DFT results

BuSH adsorbed on bare Co(0001) (coverage 1.19 per nm², intact) was studied in r2SCAN+rVV10 (remark: at best metastable, as a reacted form is lower in r2SCAN+rVV10), where its shortest bond from adsorbate S to surface Co equals 2.19 angstrom, its largest change in sulfur-carbon bond length on adsorption equals 0.030 angstrom and its largest change in sulfur-hydrogen bond length on adsorption equals 0.015 angstrom.